DFT results

Within RPBE, an individual Mg atom on the (0001) surface of Co (unreacted on the surface) (remark: the same calculation in r2SCAN+rVV10 missed its lab check) is found to have an adsorption energy relative to the isolated gas-phase atom (positive = exothermic) of 1.57 eV.
Within r2SCAN+rVV10, a single Ta adatom on bare C54-TiSi2(001) (not restricted to non-reactive adsorption) (remark: this method missed its lab check; may include a change of the surface itself; it reacts with the surface, and a lower structure may well be missing; the thin slab distorts; the surface is metastable, as it has a lower form) is found to have an adsorption energy relative to the isolated gas-phase atom (positive = exothermic) of 9.39 eV.
one Nb atom adsorbed on clean p(2×2)-reconstructed Si(100) with asymmetric dimers (unreacted on the surface) was studied in r2SCAN+rVV10 (remark: this method missed its lab check; the intact adatom is only metastable), where its adsorption energy relative to the isolated gas-phase atom (positive = exothermic) equals 5.75 eV.
Within rev-vdW-DF2, Pt on 1L 1T-PtSe$_2$ (one adsorbed atom) (unreacted on the surface) (remark: the same calculation in r2SCAN+rVV10 missed its lab check; rests on an intact structure that is metastable against reacting with the surface; the program warned about an electronic state) is found to have an adsorption energy relative to the isolated gas-phase atom (positive = exothermic) of 3.22 eV.
one Nb atom adsorbed on θ-TaN(0001) with NH occupying every site of the next N layer (unreacted on the surface) was studied in GGA-PBEsol (remark: the same calculation in r2SCAN+rVV10 missed its lab check; rests on an intact structure that is metastable against reacting with the surface; the program warned about an electronic state; an idealized termination), where its adsorption energy relative to the isolated gas-phase atom (positive = exothermic) equals 5.90 eV.
a single Zn adatom on bare wurtzite ZnO(10-10) (unreacted with the surface) was studied in HSE06+D3(BJ)//r2SCAN+rVV10 (remark: the same calculation in r2SCAN+rVV10 missed its lab check), where its adsorption energy relative to the isolated gas-phase atom (positive = exothermic) equals 0.93 eV.
a single Mg adatom on fully H-passivated 4H-SiC(0001), one H on every outermost Si atom (unreacted on the surface) was studied in rev-vdW-DF2 (remark: the same calculation in r2SCAN+rVV10 missed its lab check), where its adsorption energy relative to the isolated gas-phase atom (positive = exothermic) equals 0.12 eV.
Co_1 on clean RuAl(110) (unreacted on the surface) was studied in r2SCAN+rVV10 (remark: this method missed its lab check; the program warned about an electronic state; the slab's magnetism may be an artefact), where its adsorption energy relative to the isolated gas-phase atom (positive = exothermic) equals 4.00 eV.
a single Zn adatom on monolayer MoTe2 (unreacted with the surface) was studied in rev-vdW-DF2 (remark: the same calculation in r2SCAN+rVV10 missed its lab check), where its adsorption energy relative to the isolated gas-phase atom (positive = exothermic) equals 0.15 eV.
a single Pd adatom on bare rutile TiO2(110) (unreacted on the surface) was studied in r2SCAN+rVV10 (remark: this method missed its lab check; depends on the slab's thickness), where its adsorption energy relative to the isolated gas-phase atom (positive = exothermic) equals 2.00 eV.
Within GGA-PBEsol, one Ta atom adsorbed on clean p(2×2)-reconstructed Ge(100) with asymmetric dimers (not restricted to non-reactive adsorption) (remark: the same calculation in r2SCAN+rVV10 missed its lab check; may include a change of the surface itself; an atom lies within the surface; it reacts with the surface, and a lower structure may well be missing) is found to have an adsorption energy relative to the isolated gas-phase atom (positive = exothermic) of 8.09 eV.
an isolated Sb adatom on O-covered Mo(110) (0.5 ML O in threefold hollows, 2×1 structure) (not restricted to non-reactive adsorption) was studied in RPBE (remark: the same calculation in r2SCAN+rVV10 missed its lab check; it reacts with the surface, and a lower structure may well be missing), where its adsorption energy relative to the isolated gas-phase atom (positive = exothermic) equals 2.54 eV.